Calculated properties

LaO2SbY (I4mm) / PBEsol / cell volume per atom: 20.6 Å3/atom